PET-MAD-S 1.6 (machine-learned potential) predicts that yttrium scandium gallium nitride (YSc3GaN5) [#160] has a formation energy of -1.73 eV/atom. PBE gives copper cobalt germanide (CuCo2Ge2) [#51] (-0.8% isotropic strain within the (100) plane) a magnetic moment of 0.10 μ_B/atom.